First-principles data

| Compound | Space group | Functional | Volume per atom [Å3/atom] |
|---|---|---|---|
| Co8 Ga3 Ge1 Mn4 | R3̄m | r²SCAN | 11.4 |